Crystal, Space group, System, Functional, Remark, Result
PdAu2In, I-4m2, "(100) surface, 6.2 Å film", r²SCAN, -, average nearest-neighbor distance ⟨d_NN⟩ 2.840 Å; separation of the film's two opposite outermost atomic planes 4.357 Å; closest atom–atom distance 2.788 Å
RuRhAl2, Fm-3m, "(110) surface, 10.5 Å film", DFT-LDA, doubtful: it includes the strain energy of another functional's geometry, surface energy σ 2.6 J/m2
Au5Cu7, "C2/m, no. 12", "neutral O_i defect, in the gold-rich limit, using a cell of 36 atoms", GGA-PBEsol, -, E_f -0.1 eV
AgBSe2, -, "Ga_B defect in a sheet, 1/8 substitution", MACE-MPA-0 (machine-learned potential), -, substitution energy E_sub -0.9 eV
Ba2OS3Sr2, "I4/mmm, no. 139", -, MACE-MPA-0+D3(BJ) (machine-learned potential), -, bulk modulus K 45 GPa
BaCuAs, P213, -, r²SCAN, -, a 6.702 Å
Cu2Ga9Y3, "C2/m, no. 12", "Ge_Ga defect (6-fold site), 1/18 substitution", GGA-PBEsol, -, density of electronic states g(E) within roughly 0.4 eV on either side of the Fermi level 0.317 states/eV per atom
(11-20)-oriented Pb4S4SnTe surface, "R3m, no. 160", slab thickness = 6.3 Å, rSCAN, -, E_vac − E_VBM 4.7 eV